Simulation summary

According to HSE06 on r²SCAN geometries, a Zn atom (bonded to 4 O; to 5 O without the defect; 3.90 Å from the defect) at interstitial H (charge -1; as H on metal; nearest metals Zn at 1.6 Å, Zn at 1.8 Å, Zn at 2.5 Å, In at 2.9 Å and Zn at 3.3 Å) in amorphous In-Zn oxide (In:Zn = 1:2) (remark: such values missed their lab check; a learned potential made the glass; usually not the lowest form at this charge) has a zinc-67 quadrupolar coupling C_Q of 18.7 MHz.
According to LAK on r²SCAN geometries, a Zn atom (bonded to 4 O; 3.79 Å from the defect) at an O vacancy (charge +2; the missing O was bonded to 4 Zn; nearest metals Zn at 2.1 Å, Zn at 2.4 Å, Zn at 2.5 Å, Zn at 2.5 Å and Zn at 3.0 Å) in amorphous gallium-zinc oxide (1:5 Ga:Zn) (remark: such values missed their lab check; a learned potential made the glass) has a zinc-67 quadrupolar coupling C_Q of -30.4 MHz.
According to HSE06 on r²SCAN geometries, a Zn atom (bonded to 4 O; 3.09 Å from the defect) at an O vacancy (charge +2; the missing O was bonded to 2 In and 2 Zn; nearest metals In at 2.3 Å, In at 2.6 Å, Zn at 2.7 Å, Zn at 3.0 Å and Zn at 3.1 Å) in amorphous indium gallium zinc oxide with an atomic ratio of In:Ga:Zn = 2:1:3 (remark: such values missed their lab check; a learned potential made the glass) has a zinc-67 quadrupolar coupling C_Q of 16.9 MHz.
According to r²SCAN, a Zn atom (bonded to 5 O; to 4 O without the defect; 2.58 Å from the defect) at interstitial H (charge -1; as a hydroxyl; nearest metals Ga at 2.5 Å, Zn at 2.6 Å, Zn at 2.8 Å, Zn at 2.8 Å and Ga at 3.1 Å) in amorphous gallium-zinc oxide (1:1 Ga:Zn) (remark: such values missed their lab check; a learned potential made the glass; metals trap two of the electrons; includes a lasting rearrangement of the glass) has a zinc-67 quadrupolar coupling C_Q of 27.9 MHz and an asymmetry parameter η of the electric field gradient tensor of 0.27.
At the LAK on r²SCAN geometries level, a Zn atom (bonded to 5 O; to 4 O without the defect; 2.17 Å from the defect) at interstitial H (charge -1; as a hydroxyl; nearest metals Zn at 2.2 Å, Zn at 2.3 Å, Zn at 2.4 Å, Zn at 2.4 Å and Zn at 2.5 Å) in amorphous indium-zinc oxide (1:5 In:Zn) (remark: such values missed their lab check; a learned potential made the glass; metals trap two of the electrons, and in HSE06 such forms are almost never as stable as charge +1; includes a lasting rearrangement of the glass) shows a zinc-67 quadrupolar coupling C_Q of 15.2 MHz.
According to LAK on r²SCAN geometries, a Zn atom (bonded to 3 O; 2.13 Å from the defect) at an O vacancy holding two H (charge +2; as one H on metal and a hydroxyl; the missing O was bonded to 4 Zn; nearest metals Zn at 1.8 Å, Zn at 1.9 Å, Zn at 2.1 Å, Zn at 2.4 Å and Zn at 3.4 Å) in amorphous gallium-zinc oxide (1:2 Ga:Zn) (remark: such values missed their lab check; a learned potential made the glass) has a zinc-67 quadrupolar coupling C_Q of 46.8 MHz.
At the HSE06 on r²SCAN geometries level, a Zn atom (bonded to 4 O; 2.64 Å from the defect) at an O vacancy (charge 0; the missing O was bonded to 2 In and 1 Zn; nearest metals In at 2.0 Å, In at 2.1 Å, Zn at 2.6 Å, Zn at 2.8 Å and Zn at 3.4 Å) in amorphous In-Zn oxide (In:Zn = 1:3) (remark: such values missed their lab check; a learned potential made the glass; it may ionize in a larger cell) shows a zinc-67 quadrupolar coupling C_Q of 32.4 MHz.